Relaxed structures from a DFT study of the reaction CH3CH2I* → CH2CH2I* + H* on Mo(110) precovered with 4.5 N(CH3)2 per nm²

They can include metastable forms and reference structures, such as a clean host or a free molecule. Learned potentials proposed many of the starting structures, and made any amorphous part.

A slab (C10H30Mo64N5), relaxed in rev-vdW-DF2 with the first 32 atoms held:
109
Lattice="10.9074 0 0 -3.6358 10.2836 0 0 0 25" pbc="T T F"
Mo 0 0 6
Mo 2.727 0 6
Mo 5.454 0 6
Mo 8.181 0 6
Mo -0.909 2.571 6
Mo 1.818 2.571 6
Mo 4.545 2.571 6
Mo 7.272 2.571 6
Mo -1.818 5.142 6
Mo 0.909 5.142 6
Mo 3.636 5.142 6
Mo 6.363 5.142 6
Mo -2.727 7.713 6
Mo 0 7.713 6
Mo 2.727 7.713 6
Mo 5.454 7.713 6
Mo 0.909 1.285 8.226
Mo 3.636 1.285 8.226
Mo 6.363 1.285 8.226
Mo 9.089 1.285 8.226
Mo 0 3.856 8.226
Mo 2.727 3.856 8.226
Mo 5.454 3.856 8.226
Mo 8.181 3.856 8.226
Mo -0.909 6.427 8.226
Mo 1.818 6.427 8.226
Mo 4.545 6.427 8.226
Mo 7.272 6.427 8.226
Mo -1.818 8.998 8.226
Mo 0.909 8.998 8.226
Mo 3.636 8.998 8.226
Mo 6.363 8.998 8.226
Mo 1.797 2.581 10.445
Mo 9.984 2.579 10.437
Mo -1.798 5.132 10.441
Mo -3.63 10.266 10.447
Mo 4.553 10.279 10.448
Mo 4.509 2.609 10.492
Mo 7.246 2.6 10.471
Mo 0.944 5.113 10.47
Mo 3.671 5.106 10.483
Mo 6.379 5.125 10.479
Mo -0.02 7.73 10.456
Mo 2.698 7.744 10.483
Mo 5.44 7.725 10.455
Mo 8.165 7.721 10.453
Mo -0.882 10.257 10.481
Mo 1.841 10.269 10.467
Mo 0.918 1.268 12.53
Mo 3.635 1.309 12.54
Mo 6.335 1.296 12.532
Mo 9.085 1.262 12.535
Mo -0.88 6.423 12.52
Mo 1.825 6.412 12.53
Mo 7.255 6.464 12.536
Mo 4.528 6.441 12.553
Mo 6.343 9.004 12.611
Mo 8.232 3.838 12.654
Mo -0.015 3.887 12.671
Mo 3.64 8.95 12.703
Mo -1.834 9.042 12.682
Mo 2.721 3.843 12.935
Mo 5.532 3.845 12.931
Mo 0.889 8.995 12.895
N 1.059 3.587 14.524
N 7.236 4.029 14.54
N -0.687 8.803 14.506
N 2.43 9.148 14.506
H 1.044 1.405 14.62
N 4.144 4.031 14.604
H -0.809 6.638 14.643
H 6.061 1.005 14.692
H 6.926 6.165 14.729
H 4.366 6.17 14.784
H 7.87 2.045 14.975
H 2.322 7.1 14.989
H 2.969 0.558 15.052
H 4.167 1.977 15.093
H 1.041 5.61 15.14
C 0.815 2.32 15.219
C 6.23 0.085 15.293
C 7.365 5.292 15.273
C -0.895 7.566 15.255
C 4.153 5.266 15.393
H -0.237 2.238 15.549
C 7.719 3.005 15.484
C 0.819 4.617 15.544
H 8.423 5.495 15.5
C 2.527 8.059 15.481
C -0.837 9.863 15.51
C 4.171 2.951 15.596
H 7.243 0.132 15.733
H -1.901 7.564 15.715
H 8.694 3.313 15.91
H -0.239 4.61 15.877
H 3.191 5.432 15.898
H 3.54 8.011 15.928
H -1.859 9.854 15.942
H 5.49 0.144 16.116
H 1.464 2.211 16.111
H -0.145 7.44 16.062
H 5.077 3.011 16.224
H 4.93 5.223 16.175
H 6.825 5.262 16.24
H 7.024 2.861 16.336
H 3.299 3.014 16.272
H 1.802 8.204 16.306
H -0.121 9.72 16.344
H 1.441 4.436 16.444
